Q: What does r2SCAN give for tetragonal SnV7 in I4/mmm?
A: The modulus of rigidity (G) is 65.9 GPa, the elastic modulus is 172 GPa, the Poisson's coefficient ν is 0.30, the mass per unit volume is 6.82 g/cc, the bulk modulus −V(∂P/∂V) is 145 GPa and the A_U is 0.03.

Q: What does r2SCAN give for LaCuNb2O7Br in P4/mmm?
A: The modulus of rigidity (G) is 57.4 GPa, the elastic modulus is 154 GPa, the Poisson's coefficient ν is 0.34, the mass per unit volume is 5.43 g/cc, the bulk modulus −V(∂P/∂V) is 154 GPa and the A_U is 1.0.

Q: What does r2SCAN+rVV10 give for orthorhombic IrTaSe4 in Pmn21?
A: The modulus of rigidity (G) is 23.1 GPa, the elastic modulus is 59.2 GPa, the Poisson's coefficient ν is 0.28, the mass per unit volume is 8.70 g/cc, the bulk modulus −V(∂P/∂V) is 34.4 GPa and the A_U is 8.3.

Q: What does r2SCAN give for tetragonal SnAuCu2Se4 in I-42m?
A: The modulus of rigidity (G) is 17.9 GPa, the elastic modulus is 49.2 GPa, the Poisson's coefficient ν is 0.38, the mass per unit volume is 6.64 g/cc, the bulk modulus −V(∂P/∂V) is 66.2 GPa and the A_U is 0.91.

Q: What does r2SCAN give for orthorhombic Al7Ag5Ca in Imm2?
A: The modulus of rigidity (G) is 52.6 GPa, the elastic modulus is 132 GPa, the Poisson's coefficient ν is 0.26, the mass per unit volume is 5.55 g/cc, the bulk modulus −V(∂P/∂V) is 91.8 GPa and the A_U is 0.03.

Experiment gives MoPb2O5 (C2/m) a density of 7.1 g/cm³ (single crystal).
Task: estimate the r2SCAN result for monoclinic MoPb2O5 in C2/m.
Answer: modulus of rigidity (G) 16.1 GPa, elastic modulus 41.9 GPa, Poisson's coefficient ν 0.30, mass per unit volume 7.01 g/cc, bulk modulus −V(∂P/∂V) 33.5 GPa and A_U 2.2

Task: estimate the r2SCAN+U result for rhombohedral PdNi3O6 in R3.
Answer: modulus of rigidity (G) 94.5 GPa, elastic modulus 246 GPa, Poisson's coefficient ν 0.30, mass per unit volume 6.48 g/cc, bulk modulus −V(∂P/∂V) 204 GPa and A_U 0.08

Task: estimate the r2SCAN result for Sc2HfGa5 in I4mm.
Answer: modulus of rigidity (G) 37.5 GPa, elastic modulus 99.4 GPa, Poisson's coefficient ν 0.33, mass per unit volume 7.17 g/cc, bulk modulus −V(∂P/∂V) 95.7 GPa and A_U 0.41

Q: What does r2SCAN give for tetragonal Pt5ZrMg2 in I4/mmm?
A: The modulus of rigidity (G) is 83.7 GPa, the elastic modulus is 217 GPa, the Poisson's coefficient ν is 0.30, the mass per unit volume is 14.6 g/cc, the bulk modulus −V(∂P/∂V) is 179 GPa and the A_U is 0.63.

When NaSb3F10 (P63) is measured, the density is 4.23 g/cm³ (measured density).
Task: estimate the r2SCAN result for hexagonal NaSb3F10 in P63.
Answer: modulus of rigidity (G) 11.9 GPa, elastic modulus 30.4 GPa, Poisson's coefficient ν 0.27, mass per unit volume 4.29 g/cc, bulk modulus −V(∂P/∂V) 19.6 GPa and A_U 0.82

Task: estimate the r2SCAN+rVV10 result for monoclinic MgAgLaTe3 in P21/m.
Answer: modulus of rigidity (G) 22.1 GPa, elastic modulus 56.9 GPa, Poisson's coefficient ν 0.29, mass per unit volume 6.30 g/cc, bulk modulus −V(∂P/∂V) 42.3 GPa and A_U 0.55

Q: What does r2SCAN+rVV10 give for monoclinic PtY4Te2S in P2/m?
A: The modulus of rigidity (G) is 37.5 GPa, the elastic modulus is 95.4 GPa, the Poisson's coefficient ν is 0.27, the mass per unit volume is 6.66 g/cc, the bulk modulus −V(∂P/∂V) is 69.5 GPa and the A_U is 0.84.

In the lab, BaTi4O9 (Pmmn) shows a density of 4.6 g/cm³ (given as specific gravity).
Task: estimate the r2SCAN result for BaTi4O9 in Pmmn.
Answer: modulus of rigidity (G) 59.8 GPa, elastic modulus 159 GPa, Poisson's coefficient ν 0.33, mass per unit volume 4.50 g/cc, bulk modulus −V(∂P/∂V) 152 GPa and A_U 0.33

Q: What does r2SCAN give for MgSn4 in I4/mmm?
A: The modulus of rigidity (G) is 20.1 GPa, the elastic modulus is 52.4 GPa, the Poisson's coefficient ν is 0.30, the mass per unit volume is 5.66 g/cc, the bulk modulus −V(∂P/∂V) is 44.6 GPa and the A_U is 0.94.

Measurements on Al2S3 (wurtzite, P63mc) find a density of 2.55 g/cm³.
Q: What does r2SCAN give for Al2S3 in Cc?
A: The modulus of rigidity (G) is 26.4 GPa, the elastic modulus is 64.7 GPa, the Poisson's coefficient ν is 0.22, the mass per unit volume is 2.29 g/cc, the bulk modulus −V(∂P/∂V) is 38.1 GPa and the A_U is 1.1.

Q: What does r2SCAN give for monoclinic FeSeS in P2/m?
A: The modulus of rigidity (G) is 111 GPa, the elastic modulus is 262 GPa, the Poisson's coefficient ν is 0.18, the mass per unit volume is 6.14 g/cc, the bulk modulus −V(∂P/∂V) is 136 GPa and the A_U is 0.22.

Q: What does r2SCAN give for Tb10Mn13C18 in I-43m?
A: The modulus of rigidity (G) is 98.2 GPa, the elastic modulus is 240 GPa, the Poisson's coefficient ν is 0.22, the mass per unit volume is 7.91 g/cc, the bulk modulus −V(∂P/∂V) is 144 GPa and the A_U is 0.17.

Task: estimate the r2SCAN result for tetragonal Zn5CuRh4 in P4/mmm.
Answer: modulus of rigidity (G) 75.7 GPa, elastic modulus 199 GPa, Poisson's coefficient ν 0.31, mass per unit volume 10.1 g/cc, bulk modulus −V(∂P/∂V) 179 GPa and A_U 0.95

Q: What does r2SCAN give for Bi3CuO6 in P2/m?
A: The modulus of rigidity (G) is 36.6 GPa, the elastic modulus is 97.0 GPa, the Poisson's coefficient ν is 0.33, the mass per unit volume is 8.94 g/cc, the bulk modulus −V(∂P/∂V) is 87.2 GPa and the A_U is 1.8.

Task: estimate the r2SCAN result for tetragonal AgCs2F4 in I4/mmm.
Answer: modulus of rigidity (G) 12.2 GPa, elastic modulus 32.9 GPa, Poisson's coefficient ν 0.35, mass per unit volume 5.11 g/cc, bulk modulus −V(∂P/∂V) 35.5 GPa and A_U 0.82

Task: estimate the r2SCAN result for tetragonal Rh4CaAs3 in P4/mmm.
Answer: modulus of rigidity (G) 60.4 GPa, elastic modulus 157 GPa, Poisson's coefficient ν 0.30, mass per unit volume 8.32 g/cc, bulk modulus −V(∂P/∂V) 130 GPa and A_U 0.34

Q: What does r2SCAN+rVV10 give for monoclinic C3H6N2O4 in P21/c?
A: The modulus of rigidity (G) is 7.7 GPa, the elastic modulus is 19.6 GPa, the Poisson's coefficient ν is 0.28, the mass per unit volume is 1.71 g/cc, the bulk modulus −V(∂P/∂V) is 14.3 GPa and the A_U is 2.1.

Task: estimate the r2SCAN result for CrMnB3 in Cmcm.
Answer: modulus of rigidity (G) 202 GPa, elastic modulus 470 GPa, Poisson's coefficient ν 0.16, mass per unit volume 5.78 g/cc, bulk modulus −V(∂P/∂V) 230 GPa and A_U 0.15

Task: estimate the r2SCAN result for monoclinic Pd2Zr2P3 in C2/m.
Answer: modulus of rigidity (G) 68.0 GPa, elastic modulus 177 GPa, Poisson's coefficient ν 0.30, mass per unit volume 6.90 g/cc, bulk modulus −V(∂P/∂V) 144 GPa and A_U 0.34

Q: What does r2SCAN give for orthorhombic GaPdPt2 in Fmmm?
A: The modulus of rigidity (G) is 55.9 GPa, the elastic modulus is 154 GPa, the Poisson's coefficient ν is 0.38, the mass per unit volume is 15.8 g/cc, the bulk modulus −V(∂P/∂V) is 208 GPa and the A_U is 0.86.

Task: estimate the r2SCAN result for V2InC in P63/mmc.
Answer: modulus of rigidity (G) 113 GPa, elastic modulus 276 GPa, Poisson's coefficient ν 0.22, mass per unit volume 7.17 g/cc, bulk modulus −V(∂P/∂V) 166 GPa and A_U 0.02

Task: estimate the r2SCAN result for orthorhombic AlV in Cmmm.
Answer: modulus of rigidity (G) 82.1 GPa, elastic modulus 198 GPa, Poisson's coefficient ν 0.21, mass per unit volume 4.45 g/cc, bulk modulus −V(∂P/∂V) 110 GPa and A_U 1.6

Task: estimate the r2SCAN result for monoclinic AlScBi2O6 in P21/c.
Answer: modulus of rigidity (G) 78.2 GPa, elastic modulus 205 GPa, Poisson's coefficient ν 0.31, mass per unit volume 8.16 g/cc, bulk modulus −V(∂P/∂V) 181 GPa and A_U 0.31

Q: What does r2SCAN give for monoclinic CaTiP2O8 in C2/m?
A: The modulus of rigidity (G) is 56.5 GPa, the elastic modulus is 137 GPa, the Poisson's coefficient ν is 0.22, the mass per unit volume is 3.16 g/cc, the bulk modulus −V(∂P/∂V) is 70.7 GPa and the A_U is 0.89.

Task: estimate the r2SCAN result for tetragonal MnTa2B2 in P4/mbm.
Answer: modulus of rigidity (G) 205 GPa, elastic modulus 485 GPa, Poisson's coefficient ν 0.18, mass per unit volume 13 g/cc, bulk modulus −V(∂P/∂V) 257 GPa and A_U 0.16

Task: estimate the r2SCAN result for hexagonal Al3Cu2NiSc3 in P-62m.
Answer: modulus of rigidity (G) 47.1 GPa, elastic modulus 123 GPa, Poisson's coefficient ν 0.31, mass per unit volume 4.57 g/cc, bulk modulus −V(∂P/∂V) 108 GPa and A_U 5.3

Experiment gives MnNa2Cl4 (Pbam) a density of 2.54 g/cm³ (Sr2PbO4 type, single crystal, X-ray density).
Task: estimate the r2SCAN+U result for orthorhombic MnNa2Cl4 in Pbam.
Answer: modulus of rigidity (G) 13.7 GPa, elastic modulus 35.6 GPa, Poisson's coefficient ν 0.30, mass per unit volume 2.55 g/cc, bulk modulus −V(∂P/∂V) 29.6 GPa and A_U 0.32